| formula | symmetry | system | theory | remark | surface energy [J/m²] |
|---|---|---|---|---|---|
| W$_2$Si(010) surface | Fddd | 8.4 Å thick film | MACE-MPA-0 (machine-learned potential) | - | 2.43 |
| GaPt$_2$Si(001) surface | P2$_1$/m | 18.7 Å thick film | DFT-r2SCAN | - | 1.41 |
| Ti2Bi | I4/mmm | (100) surface, 6.1 Å film | r2SCAN+SOC | - | 1.36 |
| Ga$_4$ZnAs$_4$S(11$\bar{2}$0) surface | R3m | 6.0 Å thick film | HISS+SOC | doubtful: it includes the strain energy of another functional's geometry | 0.76 |